DFT results

Ti6Fe4AlIn (I4/mmm) by BEEF-vdW => atomic volume 14.7 Å³ per atom